Calculated properties

crystal  space group  method  remark  result
orthorhombic Rb$_3$NbTe$_2$Se$_2$  Fmm2  r²SCAN+rVV10  -  b-axis electron effective mass 0.72 m_e; electron effective mass along a 1.3 m_e; m$_e$* along c 1.7 m_e
cubic CrFeRuSi  F-43m  r²SCAN + SOC  -  μ$_{orb}$ of Cr (spins ∥ [1 −1 1]) -0.012 μB; μ$_{orb}$ of Fe (spins ∥ [1 −1 1]) 0.013 μB; μ$_{orb}$ of Ru (spins ∥ [1 −1 1]) 0.002 μB; μ$_{orb}$ of Cr (spins ∥ [110]) -0.013 μB; μ$_{orb}$ of Fe (spins ∥ [110]) 0.003 μB; μ$_{orb}$ of Ru (spins ∥ [110]) 0.002 μB
rhombohedral Ni$_2$MnSnO$_6$  R3  r²SCAN+U  -  Ni-projected spin moment magnitude from a calculation with spin-orbit coupling 1.67 μB; Mn-projected spin moment magnitude from a calculation with spin-orbit coupling 2.68 μB; total m$_s$ (with SOC) 3.00 μB per formula unit
tetragonal Yb$_5$Co$_4$Ge$_{10}$  P4/mbm  r2SCAN  -  N(E$_F$) with SOC 1.58 per eV per atom
trigonal CaGaSn  P3m1  r2SCAN  -  spectral extent of optical hyperbolicity 0.13 eV; mean imaginary dielectric constant ε₂ due to interband transitions at wavelengths of 800 to 2500 nm 6.9
monoclinic K$_3$NaFeCl$_6$  C2/c  HSE06  -  maximum absolute site-projected moment within Fe spheres 3.62 μB
SrCu4TiO(PO4)4  P4212  r²SCAN+U  -  magnetic moment 0.00 Bohr magnetons per atom
monoclinic Pb$_3$Zr$_2$TiO$_9$  Cm  r2SCAN  -  number of electrons in occupied 6s states per Pb atom 1.8; occupied Pb 6s band center relative to the valence band maximum -5.54 eV; number of electrons in occupied 6p states per Pb atom 0.9; occupied Pb 6p band center relative to the valence band maximum -3.01 eV; number of electrons in occupied 4d states per Zr atom 1.8; occupied Zr 4d band center relative to the valence band maximum -3.36 eV
Na3LiCrSbO6  C2  r²SCAN+U  -  distance between the nearest antimony and oxygen atoms 2.01 Å; distance between the nearest chromium and oxygen atoms 2.03 Å; distance between the nearest lithium and oxygen atoms 2.16 Å; distance between the nearest sodium and oxygen atoms 2.28 Å
hexagonal Ti$_3$NiRh$_2$Ga$_3$  P-62m  r2SCAN  -  G 82.9 GPa; elastic modulus 215 GPa; Poisson's ratio 0.29; crystallographic density D$_x$ 7.89 g cm⁻³; B 172 GPa; universal elastic anisotropy index 0.05
tetragonal Co$_2$B  I4/mcm  r2SCAN  -  V$_{zz}$(Co) 2.89 ×10²¹ V/m²; η$_Q$(Co) 0.51; unsigned quadrupole coupling constant (QCC) of Co 29.4 MHz; highest Co NQR frequency 6.13 MHz; V$_{zz}$(B) 0.71 ×10²¹ V/m²; η$_Q$(B) 0.00
orthorhombic HgCdGeO$_4$  Cmcm  r²SCAN shifted to the HSE06 gap  -  n$_∞$ 2.05; clamped-ion dielectric permittivity ε(∞) 4.19; optical constant n at 589 nm 2.13; birefringence in the long-wavelength limit 0.159; double refraction for 589 nm light 0.181; optical absorption edge at 1 μm⁻¹ (direct transitions only) 2.99 eV
triclinic C$_{22}$H$_{30}$N$_{12}$NiO$_8$  P-1  r²SCAN+rVV10  -  number of electrons in occupied 2p states per N atom 3.1; occupied N 2p band center relative to the valence band maximum -4.99 eV; number of electrons in occupied 1s states per H atom 0.6; occupied H 1s band center relative to the valence band maximum -6.65 eV
CoIn  P6/mmm  r2SCAN  -  spectral extent of optical hyperbolicity 0.00 eV; mean imaginary dielectric constant ε₂ due to interband transitions at wavelengths of 800 to 2500 nm 28
monoclinic YBiO$_3$  C2/c  r2SCAN  -  first-order pressure coefficient of the electronic gap -24.9 meV/GPa; calculated band gap volume deformation potential 1.62 eV; calculated V(∂E$_g$^dir/∂V) 1.60 eV; B 65.1 GPa
tetragonal Ni$_9$In$_2$Sn  P4/mmm  r2SCAN  -  total m$_s$ (with SOC) 2.19 μB per formula unit
trigonal Sr$_3$Ga$_2$TaO$_9$  P-3m1  r2SCAN  metallic, and in good metals electrons carry most of the heat  ratio of bulk modulus to shear modulus 1.91; speed of longitudinal sound waves 6.66 km/s; S-wave velocity V$_S$ 3.70 km/s; Debye velocity 4.12 km/s; T$_D$ 533 K; minimum lattice thermal conductivity 1.5 W/(m K)
tetragonal Y$_2$NbRh$_5$Ga$_2$  P4/mbm  r2SCAN  -  distance between the nearest rhodium and gallium atoms 2.47 Å; distance between the nearest niobium and rhodium atoms 2.73 Å; distance between the nearest yttrium and gallium atoms 2.80 Å
monoclinic Au$_2$Zn$_5$  C2/c  r2SCAN  -  G 17.1 GPa; elastic modulus 48.7 GPa; Poisson's ratio 0.42; crystallographic density D$_x$ 10.5 g cm⁻³; B 102 GPa; universal elastic anisotropy index 1.9
tetragonal Ti$_2$CuAl  P4/mmm  r2SCAN  -  unsigned quadrupole coupling constant (QCC) of Cu 21.6 MHz; highest Cu NQR frequency 10.8 MHz; V$_{zz}$(Al) -2.16 ×10²¹ V/m²; η$_Q$(Al) 0.00; unsigned quadrupole coupling constant (QCC) of Al 7.66 MHz; highest Al NQR frequency 2.30 MHz
Cs2ReF7  C2/c  r2SCAN  -  avg. Bader charge (Cs) 0.95 e; avg. Bader charge (Re) 2.90 e; avg. Bader charge (F) -0.68 e
monoclinic KYCuBr$_5$  C2/c  HSE06  -  calculated smallest direct gap 3.63 eV; calculated SOC-corrected band gap 3.61 eV
triclinic IrSi$_3$As$_2$  P1  r2SCAN  -  calculated electronic band gap 0.64 eV
orthorhombic LaYSe$_3$  Pnma  HSE06  -  calculated electronic band gap 1.19 eV